Simulation summary

When TiNb7N8 [P2/m] is calculated with WC, the average volume per atom is 10.5 Å³/atom. We ran GGA-PBE on Co3Pd2Ni3 intermetallic [Pm, No. 6] ((001) in-plane biaxial strain of -1%) and found that its average volume per atom is 12.0 Å³/atom.